Computed values

When a surface Ru atom (bonded to 6 Al and 4 Ru, and to C of the adsorbate; 0.1 Å above the adsorbate-free surface's top heavy atom; one of 2 alike) beside intact adsorbed CH3 on bare (110) face of RuAl (at a coverage of 1.00/nm²) is calculated with PBEsol ΔSCF on r2SCAN+rVV10 geometries (remark: its lab check passed, but had no case like this), the core-level Ru 3d5/2 binding-energy shift (relative to the substrate's own line) is 0.09 eV.